First-principles data

r2SCAN meta-GGA gives Zr3In7 [C2/m, monoclinic] a R at λ = 450 nm of 54 %, a R at λ = 550 nm of 56 %, a R at λ = 633 nm of 57 % and a R at λ = 650 nm of 57 %. r2SCAN meta-GGA gives Sr2PdSn6 [P-3m1, trigonal] a R at λ = 450 nm of 65 %, a R at λ = 550 nm of 62 %, a R at λ = 633 nm of 61 % and a R at λ = 650 nm of 60 %. r2SCAN meta-GGA gives Zr2TiPt [P4/mmm, tetragonal] a R at λ = 450 nm of 48 %, a R at λ = 550 nm of 57 %, a R at λ = 633 nm of 64 % and a R at λ = 650 nm of 64 %. r2SCAN meta-GGA predicts that AuGeSi [Pmm2, orthorhombic] has a R at λ = 450 nm of 44 %, a R at λ = 550 nm of 44 %, a R at λ = 633 nm of 47 % and a R at λ = 650 nm of 48 %. r2SCAN meta-GGA gives NdRhIn [P-62m, hexagonal] a R at λ = 450 nm of 57 %, a R at λ = 550 nm of 52 %, a R at λ = 633 nm of 49 % and a R at λ = 650 nm of 48 %. r2SCAN meta-GGA gives Pd5AgAs [P4/mmm, tetragonal] a R at λ = 450 nm of 53 %, a R at λ = 550 nm of 55 %, a R at λ = 633 nm of 54 % and a R at λ = 650 nm of 54 %. r2SCAN meta-GGA gives Mg2Pd6BP [P-1, triclinic] a R at λ = 450 nm of 48 %, a R at λ = 550 nm of 51 %, a R at λ = 633 nm of 52 % and a R at λ = 650 nm of 52 %. r2SCAN meta-GGA gives Rh2ZrSb [P63/mmc, hexagonal] a R at λ = 450 nm of 51 %, a R at λ = 550 nm of 40 %, a R at λ = 633 nm of 43 % and a R at λ = 650 nm of 45 %.